Calculated properties

With DFT-r2SCAN, we obtain for an O atom (neighbours Ga at 1.85 Å (which has 4 O), Zn at 2.04 Å (5 O), In at 2.10 Å (6 O); 3.09 Å from the defect) at an O vacancy holding one H (charge -1; as H on metal; the missing O was bonded to 2 In, 1 Ga and 1 Zn; nearest metals Zn at 1.6 Å, In at 2.0 Å, In at 2.7 Å, Ga at 3.3 Å and Zn at 3.4 Å) in reduced-density amorphous InGaZnO4 (ρ = 5.53 g cm⁻³) (remark: such values missed their lab check; a learned potential made the glass; metals trap two of the electrons, and in HSE06 such forms are almost never as stable as charge +1; includes a lasting rearrangement of the glass) a ¹⁷O QCC (C_Q) of 3.97 MHz and a quadrupolar asymmetry parameter η_Q of 0.55.